| Compound | System | Theory | Remark | log10(k/s⁻¹) from the adsorbed state at 250 °C |
|---|---|---|---|---|
| amorphous SiO2 with 4.1 OH/nm² | reaction O-H* + MoO2Br2 → O-MoOBr2(OH)*, 1.45 nm² cell, gas at 10 Pa | transition-state theory on optB88-vdW//r2SCAN+rVV10 | r2SCAN+rVV10 missed its lab check on sticking probabilities; one patch of a glass that a learned potential made; the slab has a lower form; with estimated vibrations | 6.3 |
| amorphous HfO2 with 6.7 OH per nm² | reaction [C4H9N]H* + Hf(NMe2)4 → [C4H9N]Hf(NMe2)3* + HNMe2 (Hf(NMe2)4 = tetrakis(dimethylamido)hafnium) at a full inhibitor layer of butylamine (bound by BuNH2 + OH* → C4H10N* + H2O; 4.2 per nm²), 1.19 nm² cell, gas at 10 Pa | transition-state theory on optB88-vdW//r2SCAN+rVV10 | not checked against measurements; one patch of a glass that a learned potential made; with estimated vibrations | -16.0 |
| bare TiN(100) | reaction Mo(PhEt)2 → C16H19Mo* + H* (by C-H scission, on the surface's metal atoms; Mo(PhEt)2 = bis(ethylbenzene)molybdenum) at a full inhibitor layer of butanal (bound by butanal → C4H7O* + ½ H2; 5.6 per nm²), less one molecule per cell,, 1.78 nm² cell, gas at 10 Pa | transition-state theory on rev-vdW-DF2//r2SCAN+rVV10 | not checked against measurements; from a constrained structure, not a true saddle; with estimated vibrations | -10.7 |
| amorphous Al2O3 with 7.2 OH/nm² | reaction O-H* + AlMe2(OiPr) → O-AlMe2* + iPrOH (AlMe2(OiPr) = isopropoxodimethylaluminium) at a full inhibitor layer of bis(dimethylamino)dimethylsilane (bound by SiMe2(NMe2)2 + H* → SiC4H12N* + C2H7N; 1.8 per nm²), 1.11 nm² cell, gas at 10 Pa | transition-state theory on HSE06-D3(BJ)//r2SCAN+rVV10 | not checked against measurements; one patch of a glass that a learned potential made; the slab has a lower form; with estimated vibrations | 0.1 |